Calculated properties

DFT-LDA predicts that CsCl-type RhAl has a density of states within about 0.4 eV of the Fermi energy of 0.312 states/eV per atom.
HSE06 hybrid DFT predicts that CaIr2RhAl4 [R-3m] has a density of states within about 0.4 eV of the Fermi energy of 0.146 states/eV per atom.
DFT (PBEsol) predicts that neutral interstitial arsenic in CuGeAsTe [R3m] (periodic cell with 28 atoms) has a density of states within about 0.4 eV of the Fermi energy of 0.372 states/eV per atom.
MVS predicts that UNCl [P4/nmm] (remark: doubtful) has a density of states within about 0.4 eV of the Fermi energy of 0.542 states/eV per atom and a spin polarisation of the electronic states near the Fermi level of 99.90 %.
r2SCAN meta-GGA predicts that 1T-PdS2 has a density of states within about 0.4 eV of the Fermi energy of 0.300 states/eV per atom.
optB88-vdW gives Cd substituting for Sb (5-fold site) in La2PtNi4Sb3 [C222] (1 in 9) a density of states within about 0.4 eV of the Fermi energy of 0.721 states/eV per atom.
DFT-LDA predicts that Zr5Ti4Ir4 [I4/m] has a density of states within about 0.4 eV of the Fermi energy of 1.048 states/eV per atom.
DFT (PBEsol) predicts that NiCu2In [P4/mmm] has a density of states within about 0.4 eV of the Fermi energy of 0.447 states/eV per atom.
HSE06 hybrid DFT gives Ni2CuAl4 [C2/m] a density of states within about 0.4 eV of the Fermi energy of 0.232 states/eV per atom.
SG4 predicts that Sb3TeSe [P2/m] has a density of states within about 0.4 eV of the Fermi energy of 0.475 states/eV per atom.
DFT (PBEsol) predicts that substitutional chromium on the iron site (9-fold site) in Fe3Al4 [I4/mmm] (1/15 substitution) (remark: doubtful) has a density of states within about 0.4 eV of the Fermi energy of 0.518 states/eV per atom, a spin polarisation of the electronic states near the Fermi level of 17.35 %, a net spin magnetic moment per cell of 13.16 Bohr magnetons and a highest spin moment of any atom of 1.954 Bohr magnetons.
r2SCAN+D3(BJ) gives TiMoS3Se [R3m] a density of states within about 0.4 eV of the Fermi energy of 0.318 states/eV per atom.
DFT (PBEsol) predicts that substitutional arsenic on the phosphorus site (9-fold site) in CrNiP [P-62m] (1/9 substitution) has a density of states within about 0.4 eV of the Fermi energy of 0.901 states/eV per atom, a spin polarisation of the electronic states near the Fermi level of -4.91 %, a net spin magnetic moment per cell of 10.3 Bohr magnetons and a highest spin moment of any atom of 1.164 Bohr magnetons.
HSE06 hybrid DFT predicts that a neutral vacant nickel site (next to 8 Al and 4 Ni) in TiPtNi3Al5 [P1] (periodic cell with 30 atoms) has a density of states within about 0.4 eV of the Fermi energy of 0.334 states/eV per atom.
DFT (PBEsol) gives MnFe3Co [I4mm] a density of states within about 0.4 eV of the Fermi energy of 1.018 states/eV per atom, a spin polarisation of the electronic states near the Fermi level of 13.21 % and a highest spin moment of any atom of 2.610 Bohr magnetons.
BLYP gives a neutral vacant antimony site (8-fold site) in La4Sb3O4 [C2] (periodic cell with 33 atoms) (remark: doubtful: the average over energy may be far from the value at the Fermi level itself, and can even change the other way) a density of states within about 0.4 eV of the Fermi energy of 0.180 states/eV per atom.
r2SCAN meta-GGA gives a neutral Pd-on-Ga antisite in ZrPd6Ga [P4/mmm] (32-atom cell) a density of states within about 0.4 eV of the Fermi energy of 0.565 states/eV per atom.
MS2 gives Ru2Al3 [I4/mmm] a density of states within about 0.4 eV of the Fermi energy of 0.298 states/eV per atom.
optB86b-vdW predicts that AuCu [Pm-3m] has a density of states within about 0.4 eV of the Fermi energy of 0.279 states/eV per atom.
r2SCAN meta-GGA gives substitutional tellurium on the arsenic site in In3AlN3As [Pm] (1/4 substitution) a density of states within about 0.4 eV of the Fermi energy of 0.145 states/eV per atom.
r2SCAN meta-GGA gives a neutral C interstitial in Zr6CO [R32] (32-atom cell) a density of states within about 0.4 eV of the Fermi energy of 0.756 states/eV per atom.
DFT (PBEsol) predicts that substitutional zirconium on the vanadium site in VCoSi [P6_3mc] (1/12 substitution) has a density of states within about 0.4 eV of the Fermi energy of 0.634 states/eV per atom.
DFT (PBEsol) gives a neutral vacant magnesium site (next to 10 Mg and 2 Mn) in Mg14MnGa [P-6m2] (periodic cell with 48 atoms) a density of states within about 0.4 eV of the Fermi energy of 0.462 states/eV per atom, a spin polarisation of the electronic states near the Fermi level of -22.94 % and a highest spin moment of any atom of 3.861 Bohr magnetons.
HSE06 hybrid DFT gives substitutional silicon on the carbon site (site 1 of 3) in Ti4MoC5 [R-3m] (1/20 substitution) a density of states within about 0.4 eV of the Fermi energy of 0.190 states/eV per atom.